r²SCAN+rVV10 predicts that ZrNb2O6 (P42/mnm) (no spin) has a density of 5.67 g/cm^3 and an E_coh of 7.11 eV per atom.
DFT-r2SCAN predicts that zinc-blende GaAs (F-43m) has a density of 5.27 g/cm^3, a signed distance to the hull of all other phases (positive above) of -450 meV atom⁻¹ and an E_coh of 3.30 eV per atom. Measurements on it find a density of 5.316 g/cm³ (zincblende, 300 K) and a cohesive energy of 3.26 eV per atom (printed per chemical bond, four bonds per atom pair).
r²SCAN+rVV10 gives ordered MgSe0.5S0.5 (R-3m) a density of 3.51 g/cm^3, a signed distance to the hull of all other phases (positive above) of 13 meV atom⁻¹ and an E_coh of 3.93 eV per atom.
DFT-r2SCAN gives Cd3SiO5 (P4/nmm) a density of 6.35 g/cm^3, a signed distance to the hull of all other phases (positive above) of 1 meV atom⁻¹ and an E_coh of 4.34 eV per atom.
r²SCAN+rVV10 gives TiTaMo (Cm) (no spin) a density of 10.84 g/cm^3, an E_coh of 6.49 eV per atom and a D(E_F) of 1.271 per eV per atom.
DFT-r2SCAN gives Pt3In4 (R-3m) a density of 12.71 g/cm^3, a signed distance to the hull of all other phases (positive above) of 82 meV atom⁻¹, an E_coh of 4.34 eV per atom and a D(E_F) of 0.33 per eV per atom.
DFT-r2SCAN gives SrPbTi2O6 (Amm2) a density of 6.52 g/cm^3, a signed distance to the hull of all other phases (positive above) of 6 meV atom⁻¹ and an E_coh of 6.10 eV per atom.
DFT-r2SCAN gives Fe3Zn4 (P63/m) a density of 7.95 g/cm^3, a signed distance to the hull of all other phases (positive above) of 32 meV atom⁻¹, an E_coh of 2.82 eV per atom and a D(E_F) of 0.35 per eV per atom.